Calculated properties

With DD-RSH-CAM, we obtain for a substitutional strontium impurity at the cerium site (SrCe) in fluorite CeO2 a distance between Sr and its nearest neighbor O in the +2 charge state of 2.44 Å, a Sr off-site displacement, q = +2 of 0.00 Å, a distance between Sr and its nearest neighbor O in the 0 charge state of 2.46 Å, a Sr off-site displacement, q = 0 of 0.05 Å, a distance between Sr and its nearest neighbor O in the -2 charge state of 2.52 Å and a Sr off-site displacement, q = -2 of 0.00 Å.

With HSE06, we obtain for Sr on In's site in ZnInGaO4 [R3m] a distance between Sr and its nearest neighbor O in the +1 charge state of 2.37 Å and a Sr off-site displacement, q = +1 of 0.23 Å.

With r2SCAN, we obtain for a substitutional strontium impurity at the silicon site (SrSi) in HfSiO4 [I4_1/amd] (remark: this charge state isn't settled) a distance between Sr and its nearest neighbor O in the +4 charge state of 2.35 Å, a Sr off-site displacement, q = +4 of 1.03 Å, a distance between Sr and its nearest neighbor O in the +3 charge state of 2.31 Å, a Sr off-site displacement, q = +3 of 0.93 Å, a distance between Sr and its nearest neighbor O in the +2 charge state of 2.28 Å and a Sr off-site displacement, q = +2 of 0.83 Å.